harmonic transition-state theory on optB88-vdW//rev-vdW-DF2 run on PtO(cod)* → Pt(cod)* + O* over the Pt(111) slab, cod: 1,5-cyclooctadiene (remark: the same calculation in rev-vdW-DF2 missed its lab check on barriers) finished: log₁₀ of the forward rate constant kf (s⁻¹) at 200 °C = 11.4, log₁₀ of the forward rate constant kf (s⁻¹) at 300 °C = 11.6, log₁₀ of the forward rate constant kf (s⁻¹) at 400 °C = 11.8, log10 of the reverse rate constant in s⁻¹ at 300 °C, per site at unit coverages = 7.1
HSE06 + one-dimensional multiphonon theory run on wurtzite AlN (space group P63mc), Si on Al's site next to a vacancy of Al, net spin 2 μB at charge +2 and 3 μB at charge +1, in a metastable form at charge +2 (remark: may be a broken-symmetry spin state; the spin is unsure; the pair isn't bound at some charges; the carrier changes its orbital on the way; such values missed their lab check badly, and real capture can be far faster) finished: hole capture cross section by direct multiphonon emission at room temperature for the defect in charge state +1 = 2e-19 cm², hole capture cross section by direct multiphonon emission at 150 K for the defect in charge state +1 = 1.6e-20 cm², hole capture cross section by direct multiphonon emission at 450 K for the defect in charge state +1 = 7.8e-19 cm², hole capture coefficient Cp at room temperature by direct multiphonon capture, initial charge state +1 = 1.9e-12 cm³/s, activation energy of the hole capture cross section near 300 K for charge state +1 = 0.09 eV
rev-vdW-DF2 run on reaction MoI4* + Si* → MoI3* + SiI* on Mo(110) precovered with 10.7 Si per nm², in-plane cell area 1.12 nm² (remark: this method missed its lab check on clean surfaces' barriers; an adsorbed state may be short-lived; a lower path, on which other bonds change too, may exist) finished: barrier height from the separately adsorbed reactants = 0.63 eV
r2SCAN run on amorphous Ga-Zn-O with Ga:Zn = 1:1, Zn atom (bonded to 3 O and 1 H; to 4 O without the defect; 2.05 Å from the defect) at an O vacancy holding two H (charge +2; as one H on metal and a hydroxyl; the missing O was bonded to 1 Ga and 2 Zn; nearest metals Ga at 1.7 Å, Zn at 2.1 Å, Zn at 2.1 Å, Zn at 2.9 Å and Zn at 3.8 Å) (remark: such values missed their lab check; a learned potential made the glass) finished: QCC C_Q for Zn-67 = -31.6 MHz, asymmetry ηQ of the quadrupole coupling tensor = 0.87
TASK on r²SCAN geometries run on β-phase Ga2O3 (C2/m) doped on Ga sites to Ta/(Ta + Ga) = 2.5 at.% (9.5×10²⁰ Ta atoms/cm³), periodically repeated neutral dopants, site with 6 O neighbors and point symmetry m, r2SCAN lattice constants of the pristine host, no SOC (remark: not checked against measurements) finished: band center of the lowest majority-spin Ta d-derived CB state above the valence-band maximum = 5.17 eV, bottom of the lowest-lying majority-spin tantalum d band in the conduction band above the valence-band edge = 5.16 eV, top of the lowest majority-spin Ta d level in the conduction band above the valence band edge = 5.19 eV, occupied fraction of the lowest Ta d-derived majority-spin level inside the conduction band = 0.0 %, Ta contribution to the lowest Ta d level in the conduction band, majority-spin channel = 72 %
HSE06 run on monoclinic HfO2 (space group P21/c), C on O's site next to Sc on Hf's site, charge +2, spin 1/2, on the O site with 3 Hf at a mean 2.08 Å, about C1 symmetry, nucleus: Hf with 6 O at 2.03 to 2.29 Å and 1 C at 2.44 Å, 2.44 Å from the atom with the most spin (remark: the isotropic part lacks core polarization) finished: Hf-177 isotropic HFCC = 63.4 MHz, ¹⁷⁷Hf anisotropic hyperfine parameter b (A∥ = a + 2b) = 6.51 MHz
HSE06-D3(BJ)//r²SCAN+rVV10 with a ωB97M-V cluster correction run on Ge(110) surface with each topmost Ge atom bonded to one H atom, etch step (*Ge)(*GeH)2Ge(NH2) + HCl(g) → (*Ge)(*GeH)GeCl(NH2) + *GeH2 (HCl breaking the Ge-Ge chain bond), simulation cell of 1.36 nm² (remark: not checked against measurements; a proton is already shared or passed in the adsorbed state) finished: pre-reaction adsorption energy (negative = favorable) = -0.56 eV
TASK run on Si-site P near the boundary between SiO2 and polar-face 4H-SiC, 2.3 Å into the amorphous SiO2 from interface 2, the C face, (000-1), of 4H-SiC against SiO2, at a site bonded to 1 C + 3 O (remark: one site in one model; a metastable level in HSE06; the same calculation in HSE06 missed its lab check) finished: Et − Ev (0/-1), 4H-SiC = 1.81 eV
HSE06 on r²SCAN geometries run on a-In–Ga–Zn–O with cation ratio In:Ga:Zn = 1:2:1, O atom (bonded to 1 Ga and 3 Zn; 3.01 Å from the defect) at interstitial H (charge -1; as a hydroxyl; nearest metals In at 2.5 Å, Zn at 2.6 Å, In at 2.7 Å, In at 2.7 Å and Zn at 2.8 Å) (remark: such values missed their lab check; a learned potential made the glass; it may ionize in a larger cell; metals trap two of the electrons, and in HSE06 such forms are almost never as stable as charge +1; includes a lasting rearrangement of the glass) finished: ¹⁷O NMR quadrupolar coupling parameter C_Q = 2.15 MHz
r2SCAN run on amorphous In2O3, O atom (bonded to 4 In; 2.83 Å from the defect) at an O vacancy holding one H (charge +1; as H on metal; the missing O was bonded to 4 In; nearest metals In at 2.1 Å, In at 2.1 Å, In at 2.4 Å, In at 2.5 Å and In at 3.5 Å) (remark: not checked against measurements; a learned potential made the glass; without the cell's charged background, about 0.2 eV higher per unit of positive charge; with the core hole its sign may differ) finished: initial-state O 1s core-level binding energy shift relative to the O average in the defect-free film = -0.13 eV, O 1s binding energy shift without final-state effects, relative to the same atom in the absence of the defect = 0.09 eV
DLPNO-CCSD(T)/CBS//B3LYP-D4 plus ωB97M-V/SMD solvation run on aqueous reaction HOOCCOOH + W(O)2(OH)(OW(O)2(OH)) → W(O)2(OH)(OC(O)(C(O)(OH))) + W(O)2(OH)2, undissociated species, c = 1 mol/L, pure H2O as implicit solvent only (remark: checked against only a few measurements) finished: Gibbs free energy change for the reaction at 25 °C = 40.0 kJ/mol
LDA run on (001) rs-MgO/rs-ZnO SL, repeat unit of 2 then 2 cation planes, zero applied stress, space group P4/nmm, axes a ≤ b of the pseudocubic cell (remark: the same calculation in PBEsol on the r2SCAN+rVV10 structure missed its lab check) finished: optical relative permittivity parallel to a = 4.11, high-frequency dielectric constant along b = 4.11, c-axis electronic dielectric constant = 3.92